DFT results

rhombohedral Mn7 Nb3 V2 in #160 by DFT (r2SCAN) => maximum local magnetic moment 2.43 μ_B, net magnetization 0.00 T, magnitude of the spin polarisation P at the Fermi energy 0.00 %
Mn2TiO6 in Pnc2 by r²SCAN+U => maximum local magnetic moment 2.56 μ_B, net magnetization 0.00 T, magnetic energy difference ΔE = E$_{other}$ − E$_{FM}$ (lowest-energy other order) -7 meV per magnetic atom
tetragonal O2 Pd1 Rb3 in #92 by DFT (r2SCAN) (remark: the magnetic order is undecided) => maximum local magnetic moment 0.46 μ_B, net magnetization 0.08 T, magnetic energy difference ΔE = E$_{other}$ − E$_{FM}$ (lowest-energy other order) 0.0 meV per magnetic atom
cubic Al2 C1 Cr3 in #213 by DFT (r2SCAN) => maximum local magnetic moment 2.16 μ_B, net magnetization 0.34 T, magnitude of the spin polarisation P at the Fermi energy 5 %, magnetic energy difference ΔE = E$_{other}$ − E$_{FM}$ (lowest-energy other order) -112 meV per magnetic atom
orthorhombic Cu1 Ir3 O8 in #71 by DFT (r2SCAN) (remark: the magnetic order is undecided) => maximum local magnetic moment 0.78 μ_B, net magnetization 0.22 T, magnitude of the spin polarisation P at the Fermi energy 9 %, magnetic energy difference ΔE = E$_{other}$ − E$_{FM}$ (lowest-energy other order) 4 meV per magnetic atom
Th2MnAl3 in P63/mmc by DFT (r2SCAN) => maximum local magnetic moment 3.77 μ_B, net magnetization 0.33 T, magnitude of the spin polarisation P at the Fermi energy 0.00 %, magnetic energy difference ΔE = E$_{other}$ − E$_{FM}$ (lowest-energy other order) 35 meV per magnetic atom
Ca7B2 in Fmm2 by DFT (r2SCAN) (remark: the magnetic order is undecided) => maximum local magnetic moment 0.07 μ_B, net magnetization 0.01 T, magnitude of the spin polarisation P at the Fermi energy 4 %
monoclinic Cl6 Cu2 Ni1 in #12 by r²SCAN+U => maximum local magnetic moment 1.67 μ_B, net magnetization 0.00 T, magnetic energy difference ΔE = E$_{other}$ − E$_{FM}$ (lowest-energy other order) -1 meV per magnetic atom